Calculated properties

r2SCAN+rVV10 run on bare Ru(0001), surface Ru atom (bonded to H and 9 Ru; level with the adsorbate-free surface's top heavy atom; one of 2 alike) beside the adsorbed product of the step NMe2* → MeN=CH2* + H* (earlier: NMe2 is adsorbed alone), coverage 0.99 per nm² (remark: the product may have lower forms) finished: Ru–H bond length = 1.91 Å, min. Ru-Ru bond distance = 2.57 Å, longest Ru–Ru bond length = 2.74 Å